Calculated properties

formula	symmetry	case	method	result
Cu₄Ga₂O₇	P6₃/mmc, hexagonal	-	SevenNet-l3i5 (machine-learned potential)	volume per atom 11.4 A^3/atom
YAlN2	I41/amd	-	HSE06@PBE	calculated Eg 2.30 eV
WMoGeSi3	P4mm	-2% biaxial strain in the (001) plane	LDA	volume per atom 13.1 A^3/atom
W2Mo	Fmmm	-	rev-vdW-DF2	calculated Eg 0.00 eV